| Formula | Symmetry | Theory | Result |
|---|---|---|---|
| Rb2CdZn2O4 (rubidium cadmium zinc oxide) | C2/m | r2SCAN meta-GGA | NN Zn–O separation 1.94 Å; NN Cd–O separation 2.28 Å; NN Rb–O separation 2.96 Å |
| Rh7Ir5 intermetallic | Cmmm | r2SCAN meta-GGA | first-neighbor distance r(Rh–Rh) 2.68 Å; first-neighbor distance r(Ir–Ir) 2.69 Å; NN Rh–Ir separation 2.69 Å |